1. Bi4Ir2O11 (space group P-1, triclinic): r2SCAN net moment 0.00 μB/atom